{"compound": "Li₂AgTcF₈", "space_group": "Cmmm, No. 65", "method": "r2SCAN meta-GGA", "4d-projected electron count per Ag site in the occupied bands": 9.4, "VBM-referenced center of mass of the occupied Ag 4d partial DOS [eV]": -2.56, "4d-projected electron count per Tc site in the occupied bands": 4.5, "VBM-referenced center of mass of the occupied Tc 4d partial DOS [eV]": -3.43, "2p-projected electron count per F site in the occupied bands": 5.6, "VBM-referenced center of mass of the occupied F 2p partial DOS [eV]": -3.97}
{"compound": "Ac₂P₃N₇", "space_group": "C2/c, No. 15", "method": "r2SCAN meta-GGA", "calculated direct gap Eg^dir [eV]": 3.64, "calculated band gap in the presence of spin-orbit coupling [eV]": 3.44}
{"compound": "Sc5Mg2RhPt2", "space_group": "P4/mbm", "method": "r2SCAN meta-GGA", "Fermi-level DOS projected onto Sc 3d orbitals (per eV per Sc atom)": 0.83, "Fermi-level DOS projected onto Rh 4d orbitals (per eV per Rh atom)": 0.56, "Fermi-level DOS projected onto Pt 5d orbitals (per eV per Pt atom)": 0.091}
{"compound": "Mg₂TiGeN₄", "space_group": "Pmn2₁, No. 31", "method": "r2SCAN meta-GGA", "average Mg Bader charge [e]": 1.70, "average Ti Bader charge [e]": 2.04, "average Ge Bader charge [e]": 2.04, "average N Bader charge [e]": -1.87}
{"compound": "Sr2FeHfO6", "space_group": "P4/mmm", "method": "r²SCAN+U", "ωp [eV]": 2.13, "√⟨v_F²⟩ [×10⁵ m/s]": 5.80, "resistivity–mean free path product (ρλ) [×10⁻¹⁶ Ω m²]": 63.6, "lowest plasma frequency ωp [eV]": 1.65, "ωp,max [eV]": 2.34, "ρλ product along the best axis [×10⁻¹⁶ Ω m²]": 53.6}
{"compound": "Ti₂Nb₄Ga₃C₃", "space_group": "C2/c, No. 15", "method": "r2SCAN meta-GGA", "bulk modulus B0 [GPa]": 177}
{"compound": "AgReCl4", "space_group": "P-1", "method": "HSE06 hybrid DFT", "calculated E_gap [eV]": 2.4}
{"compound": "La₃AgGa₃", "space_group": "C2/m, No. 12", "method": "r2SCAN meta-GGA", "formation enthalpy [eV/atom]": -0.6}